First-principles data

Task: estimate the r2SCAN meta-GGA result for an extra Ta atom in amorphous Ru80P20 (relaxed from the largest voids, mean over sites) (remark: a learned potential made the glass).
Answer: net Bader charge on Ta in the relaxed resting position 1.47 e, atomic volume of Ta at its relaxed site from Bader analysis 12.3 Å^3, local magnetic moment of Ta in the relaxed position 0 μ_B and nearest-neighbour distance from Ta at its equilibrium position 2.55 Å

Q: What does r²SCAN on r²SCAN+rVV10 geometries give for a Ta atom (bonded to 4 N, and to Ru of the surface) of intact adsorbed Ta(NtBu)(NEt2)3 on clean (0001) surface of ruthenium (at a coverage of 0.63/nm²)?
A: The ground-state QTAIM charge of Ta is 2.09 e, the net Bader charge of the core-ionized tantalum atom, core-hole charge included is 1.65 e and the adsorbate Bader electron gain in the core-hole state (overstates charge transfer) is 1.09.

Task: estimate the r²SCAN on r²SCAN+rVV10 geometries result for a surface Ta atom (bonded to 5 N, and to N of the adsorbate; level with the adsorbate-free surface's top heavy atom) beside adsorbed atomic N on bare cubic TaN(100), distorted (coverage 0.65 per nm²) (remark: the thin slab distorts; the surface is metastable, as it has a lower form; a bond of the surface opens).
Answer: ground-state QTAIM charge of Ta 2.13 e and net Bader charge of the core-ionized tantalum atom, core-hole charge included 1.81 e

Task: estimate the r2SCAN meta-GGA result for tantalum diffusion via vacancies in AlIr (Pm-3m) (substituting for Ir, as a complex with a vacant Ir site).
Answer: Bader charge on Ta in the most stable configuration -0.24 e, magnetic moment of the tantalum atom in the minimum-energy configuration 1.33 μ_B, relaxation volume in the lowest-energy state 0.5 Å^3, d_min(Ta-Al) in the lowest-energy configuration 2.65 Å and d_min(Ta-Ir) in the lowest-energy configuration 2.97 Å

Q: What does r2SCAN meta-GGA give for tantalum diffusion via vacancies in AlNTi2 (P63/mmc) (substituting for Al, as a complex with a vacant Al site)?
A: The Bader charge on Ta in the most stable configuration is -1.21 e, the magnetic moment of the tantalum atom in the minimum-energy configuration is 0.01 μ_B, the relaxation volume in the lowest-energy state is 2.2 Å^3, the d_min(Ta-Ti) in the lowest-energy configuration is 2.83 Å and the d_min(Ta-Al) in the lowest-energy configuration is 2.95 Å.

Q: What does r2SCAN meta-GGA give for a single additional Ta atom in niobium monocarbide (Fm-3m) (occupying a Nb site after displacing its Nb atom)?
A: The q_Bader(Ta) is 1.97 e, the local magnetic moment on Ta is 0 μ_B, the defect relaxation volume is 26.5 Å^3 and the nearest Ta–C separation is 2.17 Å.

Task: estimate the r²SCAN on r²SCAN+rVV10 geometries result for a surface Ta atom (bonded to H and 10 Ta, and to C and Si of the adsorbate; 0.1 Å above the adsorbate-free surface's top heavy atom) beside reacted SiMe2(NMe2)2 (split into C4H12NSi (on Ta), C2H5N (on Ta) and H (on Ta)) on clean (110) surface of tantalum (at a coverage of 0.81/nm²) (remark: other products may be lower).
Answer: ground-state QTAIM charge of Ta 0.12 e and net Bader charge of the core-ionized tantalum atom, core-hole charge included -0.60 e

Q: What does r2SCAN meta-GGA give for a Ta atom (bonded to 1 O at 2.15 Å and 5 N at 2.23 to 2.82 Å; in the electrode's outer plane) in a stack of TaN(001)–amorphous Al2O3–TaN(001) junction (remark: one small model of the interface; the stack has a lower, rebuilt form)?
A: The ground-state QTAIM charge of Ta is 1.68 e.